Computed values

Task: estimate the sX-LDA result for Ba₂CaS₃ (100) in Immm, orthorhombic (8.6 Å film).
Answer: electron affinity 1.9 eV

Task: estimate the DFT (LDA) result for the (001) surface of SrLa2SnO6 in P21/c (12.0 Å film).
Answer: electron affinity 3.4 eV